Computed values

r2SCAN+SOC predicts that $\mathrm{In_{Pd}}$ (next to 3 Ga and 6 La) in hexagonal LaPdGa in P$\bar{6}$2m (11.1% In-doped) has an average DOS within approximately ±0.4 eV of the Fermi level of 0.578 states/eV per atom.
DFT-PBEsol predicts that a neutral Ti vacancy in Ti2ZnSb3 in P-4m2 (24-atom cell) has an average DOS within approximately ±0.4 eV of the Fermi level of 0.681 states/eV per atom.
HISS predicts that a neutral Ir vacancy (4-fold site) in Cr2Ir3B5 in Imm2 (50-atom cell) has an average DOS within approximately ±0.4 eV of the Fermi level of 0.323 states/eV per atom.
DFT (LDA) predicts that a neutral Pd vacancy in CaYRhPd in F-43m (32-atom cell) has an average DOS within approximately ±0.4 eV of the Fermi level of 0.470 states/eV per atom.
DFT-r2SCAN gives monoclinic Zr$_2$Pt$_4$S$_6$AsSe$_5$ in Cm (short dopant–dopant distance) an average DOS within approximately ±0.4 eV of the Fermi level of 0.173 states/eV per atom.
HISS predicts that Y substituting for Zr in ZrTa2SiC4 in P3m1 (1 in 4) has an average DOS within approximately ±0.4 eV of the Fermi level of 0.289 states/eV per atom.
DFT-PBEsol predicts that Cs2UI6 in Fm-3m (remark: doubtful) has an average DOS within approximately ±0.4 eV of the Fermi level of 0.910 states/eV per atom and a spin polarization around the Fermi energy of 99.69 %.
BEEF-vdW predicts that $\mathrm{Sc_{Ag}}$ in rhombohedral AgInSe$_2$ in R$\bar{3}$m (14.3% Sc-doped) has an average DOS within approximately ±0.4 eV of the Fermi level of 0.158 states/eV per atom.
BEEF-vdW predicts that $\mathrm{v_{Pd}}^{0}$ in tetragonal Pt$_2$PdNi$_9$ in P4/mmm (48-atom host supercell) has an average DOS within approximately ±0.4 eV of the Fermi level of 1.464 states/eV per atom, a spin polarization around the Fermi energy of -61.09 %, a total spin moment per cell of 28.05 μ_B and a largest atomic spin magnetic moment of 0.721 μ_B.
DFT-HSE06 predicts that $\mathrm{v_{Se}}^{0}$ (next to 4 In and 2 Sn) in tetragonal InSn$_3$Se$_4$ in P4/mmm (32-atom host supercell) has an average DOS within approximately ±0.4 eV of the Fermi level of 0.171 states/eV per atom.
WC predicts that monoclinic Y$_2$CoIr$_2$Rh in C2/m has an average DOS within approximately ±0.4 eV of the Fermi level of 0.934 states/eV per atom.
DFT-r2SCAN predicts that $\mathrm{In_{Si}}$ (site 2 of 2) in tetragonal YSi$_3$ in I4/mmm (substituted fraction x = 1/24) has an average DOS within approximately ±0.4 eV of the Fermi level of 0.341 states/eV per atom.
DFT-PBEsol gives Cd5STe2Se2 in C2/m an average DOS within approximately ±0.4 eV of the Fermi level of 0.308 states/eV per atom.
DFT-r2SCAN predicts that $\mathrm{Mo_{Ta}}$ (site 2 of 4) in monoclinic Ta$_4$Nb$_4$AsP$_7$ in Cm (substituted fraction x = 1/8) has an average DOS within approximately ±0.4 eV of the Fermi level of 0.251 states/eV per atom.
MS2 predicts that cubic Ti in Fm$\bar{3}$m has an average DOS within approximately ±0.4 eV of the Fermi level of 1.581 states/eV per atom.
r2SCAN+D3(BJ)-ATM gives orthorhombic Ti$_2$C in Pnma an average DOS within approximately ±0.4 eV of the Fermi level of 0.637 states/eV per atom.
r2SCAN+SOC gives cubic Nb$_3$Cr in Fm$\bar{3}$m an average DOS within approximately ±0.4 eV of the Fermi level of 1.244 states/eV per atom.
DFT-PBEsol gives $\mathrm{Fe_{Ru}}$ (next to 8 Al) in tetragonal TiTa$_2$Ru$_5$Al$_2$ in P4/mmm (10% Fe-doped) an average DOS within approximately ±0.4 eV of the Fermi level of 0.528 states/eV per atom.
DFT-HSE06 gives $\mathrm{P_{N}}$ (3-fold site) in hexagonal W$_2$N$_3$ in P6$_3$/mmc (substituted fraction x = 1/24) an average DOS within approximately ±0.4 eV of the Fermi level of 0.239 states/eV per atom.
DFT-PBEsol predicts that Pb3CdTeSe3 in P4mm has an average DOS within approximately ±0.4 eV of the Fermi level of 0.109 states/eV per atom.
mBEEF predicts that cubic BaMnAl$_3$ in Pm$\bar{3}$m has an average DOS within approximately ±0.4 eV of the Fermi level of 0.381 states/eV per atom.
DFT-r2SCAN gives tetragonal MoRh$_2$Zn in P4/mmm an average DOS within approximately ±0.4 eV of the Fermi level of 0.568 states/eV per atom.
DFT-HSE06 gives $\mathrm{Cd_{Al}}$ (site 2 of 2) in trigonal La$_9$Al$_3$N$_2$ in P$\bar{3}$m1 (substituted fraction x = 1/6) an average DOS within approximately ±0.4 eV of the Fermi level of 0.634 states/eV per atom.
r2SCAN+SOC predicts that $\mathrm{Se_{C}}$ in trigonal CV$_2$ in P$\bar{3}$m1 (substituted fraction x = 1/9) has an average DOS within approximately ±0.4 eV of the Fermi level of 0.607 states/eV per atom.